First-principles data

r2SCAN meta-GGA gives GaInN₄ScY in Pm, monoclinic an average distance from the Y site to its 4 nearest neighbors of 2.226 angstrom.